1. TaPt3 (Pm-3m): MACE-MPA-0 (machine-learned potential) lowest optical phonon at the zone centre (negative if imaginary) 85.89 cm⁻¹
2. Ru3Si2 (P-3m1): PET-OMAD-S (machine-learned potential) lowest optical phonon at the zone centre (negative if imaginary) 116.5 cm⁻¹
3. K2CaTiS4 (P2/m): PBEsol electron effective mass 0.63 m_e
4. ordered AlP0.4As0.6 (I-4m2): PET-MAD-S 1.6 (machine-learned potential) volume 22 Å³/atom
5. Ga2GeSe (I-42d), at a pressure of 6 GPa: HSE06 lattice constant a 5.589 Å, lattice constant c 11.30 Å, density 5.475 g/cm³, mean distance to the nearest neighbour 2.401 Å, shortest distance from Se to its first shell of neighbours 2.489 Å, longest distance from Se to its first shell of neighbours 2.489 Å
6. IrAl (P3m1): r²SCAN resistivity times mean free path, ρλ (along c) 18.26 10⁻¹⁶ Ω m²
7. MoPt3 (Pmmn), +1.6% biaxial strain in the (100) plane: r²SCAN longest distance from Pt to its first shell of neighbours 2.905 Å, strain normal to the (100) plane -1.299 %
8. ordered ZnS0.8Se0.2 (Cm): WC (remark: doubtful: it includes the strain energy of another functional's geometry) formation energy -0.7 eV/atom